| Compound | Case | Functional | Remark | Binding energy (positive if bound) relative to interstitial H 8.6 Å into the Si0.5Ge0.5 (Fermi level at the VBM of Si0.5Ge0.5) [eV] | Binding energy (positive if bound) relative to interstitial H 8.6 Å into the Si0.5Ge0.5 (Fermi level at mid-gap of Si0.5Ge0.5) [eV] | Binding energy (positive if bound) relative to interstitial H 8.6 Å into the Si0.5Ge0.5 (Fermi level at the CBM of Si0.5Ge0.5) [eV] |
|---|---|---|---|---|---|---|
| an O vacancy with added H near the interface of SiO2 on relaxed Si0.5Ge0.5(001) | 0.0 Å into the amorphous SiO2 from interface 1 | DFT-r2SCAN | one site in one model; not checked against measurements | 0.44 | 0.51 | 0.51 |